SiSn [Cm]
functional: PBEsol
remark: doubtful
electronic density of states near the Fermi level (within about 0.2 eV): 0.056 states/eV per atom